Compound, Space group, Case, Method, Remark, Result
carbon (C), R3̄m, "sheet, 1-layer", optB86b-vdW, -, cleavage energy 0.4 J/m²
TiRuTe, F-43m, "Sb substituting for Te, 1 in 8", r²SCAN, -, substitution energy 0.5 eV
NbSi₃C₄, P3m1, "vanadium substituting for niobium, substitution level 1/4", MS2, doubtful: it includes the strain energy of another functional's geometry, substitution energy -0.7 eV
Zr₂Nb₃SiCN₃, Cm, "neutral v(Nb) center (6-fold site), supercell size: 30 atoms", GGA-PBEsol, -, mean outward shift of the defect site's first shell of neighbours 0.235 Å; largest shift of a host atom 1.146 Å
Li₃PS₂Se₂, C2, "neutral v(Li) center (site 1 of 2), supercell size: 32 atoms", RPBE, -, calculated widest gap near the Fermi level 1.755 eV; calculated gap between filled and empty levels 0.368 eV
Pb7S6Se, C2/m, -, r²SCAN+rVV10, doubtful, hole mass (harmonic mean over directions) 0.136 m_e
HfZrCN, P3m1, "neutral Hᵢ center, supercell size: 36 atoms", GGA-PBEsol, -, largest shift of a host atom 0.046 Å
CZGeSe (Cu₂ZnGeSe₄), I4̄, "neutral Cu(Ge) center, vs. pure elements, 32 atoms/cell", r²SCAN, doubtful: it includes the strain energy of another functional's geometry, defect formation energy 0.6 eV
Mg8LaPr3, P-4m2, -, PET-OMat-S (machine-learned potential), -, shear modulus (Hill average) 14.56 GPa; Young's modulus (Hill average) 38.46 GPa; highest zone-centre vibration of the computed cell 301.1 cm⁻¹; energy of mixing from Mg2Pr and Mg2La in the Fd-3m structure 0.465 meV/atom; Poisson's ratio (Hill average) 0.321; longitudinal speed of sound in a polycrystal 3.820 km/s
HfO2, P42/nmc, "neutral Hf vacancy, under +2.25% of biaxial strain in the (001) plane, 24-atom cell, Hf-rich", GGA-PBE, doubtful: it includes the strain energy of another functional's geometry, defect formation energy 15.8 eV
ordered In₀.₆Al₀.₄P, R3m, -, PET-OMat-S (machine-learned potential), -, volume 24 Å³ per atom
ordered Ge₀.₅Si₂.₅N₄, Pm, "neutral Nᵢ center, supercell size: 28 atoms", GGA-PBE, -, net spin moment of the cell 1 μB